Computed values

Compound & Space group & Theory & ΔH$_f$ [eV per atom] \\
\hline
Sc$_4$As$_3$Se & Cmmm & MACE-MPA-0 (machine-learned potential) & -1.48 \\
SrAu$_2$AlSn & Imm2 & PBEsol & -0.57 \\
RbNaCdO2 & C2/m & LDA & -1.30 \\
CaPt$_3$B$_2$ & P6/mmm & LDA & -0.59 \\
ZrAuGa & P63mc & r2SCAN & -0.70 \\
Ag4SnBi & P4/mmm & r2SCAN+SOC & 0.13 \\
RbIr2As2 & I4/mmm & AM05 & -0.40 \\
Ta$_2$CoAl$_3$ & R$\bar{3}$m & PBEsol & -0.40 \\